DFT results

At the r2SCAN+U+rVV10 level, rhombohedral ordered Rb0.5Na0.5NiCl4 (R-3, No. 148) shows an electron effective mass in the ab plane of 9.2 m₀. At the r2SCAN+rVV10 level, orthorhombic Cs2CaMgAs2 (Ibam, No. 72) shows a me*[100] of 0.42 m₀, an electron effective mass me* along the c direction of 0.45 m₀ and an electron m* (∥ b) of 1.1 m₀. At the DFT-r2SCAN level, orthorhombic La4O4SeS2 (Amm2, No. 38) shows a me*[100] of 0.18 m₀, an electron m* (∥ b) of 2.0 m₀ and an electron effective mass me* along the c direction of 2.8 m₀. At the DFT-r2SCAN level, Ga3AlO6 (R-3) shows an electron effective mass in the ab plane of 0.30 m₀ and an electron effective mass me* along the c direction of 0.31 m₀. According to DFT-r2SCAN, orthorhombic KCa2ReN4 (Pmn21, No. 31) has an electron m* (∥ b) of 1.9 m₀, an electron effective mass me* along the c direction of 2.2 m₀ and a me*[100] of 12 m₀. According to r2SCAN+rVV10, monoclinic Ag2HgSnSe3S (Cm, No. 8) has an electron m* (∥ b) of 0.063 m₀, an electron effective mass m* along a direction tilted 9° from the reciprocal axis a* of 0.072 m₀ and an effective mass mn* for electrons 9° away from the c axis of 0.12 m₀. At the r2SCAN+rVV10 level, rhombohedral Sn2P2S6 (R-3, No. 148) shows an electron effective mass in the ab plane of 0.65 m₀. At the DFT-r2SCAN level, trigonal Na6OSe2 (P-3m1, No. 164) shows an electron effective mass in the ab plane of 0.26 m₀ and an electron effective mass me* along the c direction of 0.27 m₀.